Calculated properties

monoclinic V₆Cr₅Al (space group C2/m), manganese substituting for vanadium (Mn_V) (next to 1 Al, 7 Cr and 6 V), 1 in 12 by r2SCAN meta-GGA -> energy of substitution 0.36 eV
monoclinic Pt₇NiSi₈ (space group Pm), gallium substituting for platinum (Ga_Pt) (site 7 of 7), 1 in 14 by HSE06 hybrid DFT -> energy of substitution 3.38 eV
rhombohedral CaY₂Cu₂Al₇ (space group R3̄m), gallium substituting for aluminum (Ga_Al) (6-fold site), 1 in 28 by DFT (PBEsol) -> energy of substitution -0.12 eV
NiAs-type SnCu (space group P63/mmc), Re substituting for Sn, 1 in 16 by DFT (PBEsol) (remark: doubtful) -> energy of substitution 3.76 eV
Ba2Zn4In3Sn (space group P-4m2), Au substituting for Zn (site 2 of 3), 1 in 16 by WC (remark: doubtful: it includes the strain energy of another functional's geometry) -> energy of substitution -0.62 eV
Pd2B (space group Pnnm), Al substituting for Pd, 1 in 16 by r2SCAN meta-GGA -> energy of substitution 0.80 eV
Mg12AuIn3 (space group P4/mmm), Tl substituting for In (site 1 of 2), 1 in 6 by DFT (PBEsol) -> energy of substitution 0.12 eV
triclinic MgCd₃Hg₂Te₆ (space group P1), antimony substituting for tellurium (Sb_Te) (site 1 of 6), 1 in 12 by HSE06 hybrid DFT (remark: doubtful: it includes the strain energy of another functional's geometry) -> energy of substitution 2.12 eV